Compound	Symmetry	Method	Interband part of Im ε(ω) at a photon energy of 3 eV	Interband part of Im ε(ω) at a photon energy of 5 eV
Mg5Pd4Al4	I4/m	r²SCAN	7.6	4.3